Task: estimate the r²SCAN result for Nb$_5$MoSb$_2$ (P4$_2$/mcm, #132).
Answer: first-step H$_2$ uptake by mass 0.61 %